Computed values

| compound | system | functional | d_min(Ga–N) [Å] | longest Ga–N bond length [Å] |
|---|---|---|---|---|
| (10-10) surface of GaN with one NH2 group bound to each outermost gallium atom and one hydrogen atom to each outermost nitrogen atom | surface Ga atom (bonded to 4 N; 1.7 Å below the surface's top heavy atom; one of 6 alike) | r2SCAN+rVV10 | 1.89 | 1.96 |